First-principles data

Rb3KCu2Sb2 (Pm) (-2.4% uniaxial strain along [100]) was studied in r²SCAN, where its unit-cell edge length a equals 6.384 Å, its b equals 6.514 Å, its c equals 7.139 Å, its volumetric mass density equals 3.925 g/cc, its mean nearest-neighbor separation equals 3.055 Å and its smallest first-neighbour distance of potassium equals 3.617 Å.

Al3 As2 Ga1 P2 (Amm2) ((010)-plane biaxial strain: -2.4%, cell clamped out of plane) was studied in HSE06, where its calculated Eg^dir equals 1.859 eV, its energy relative to the unstrained structure equals 16.40 meV per atom and its avg. in-plane stress (+ = tension) equals -5.291 GPa.

Within WC, B4 Co1 Ni2 Pt1 (Pm) (remark: doubtful: it includes the strain energy of another functional's geometry) is found to have a ΔEf of -0.20 eV atom⁻¹.

Within optB88-vdW, Sb1 Se1 (P3̄m1) (using the SbTe cell parameters) is found to have a N(E) within ~0.4 eV of EF of 0.240 states/eV per atom.

Within rVV10, C₁₀H₆In₂F₄N₄ (C2/m) is found to have a volume per atom of 12.4 Å³/atom.

Within rVV10, C6H8B2O4 (P-1) (+2.4% biaxial strain in the (010) plane) is found to have a CBM effective mass of 1.53 m_e.

Within r²SCAN, Cu1 Rh3 Sc4 (P4/mmm) is found to have a ΔEf of -0.88 eV atom⁻¹.

Within HSEsol, Pd4Ge (P4/nbm) is found to have a calculated band-gap energy of 0.00 eV.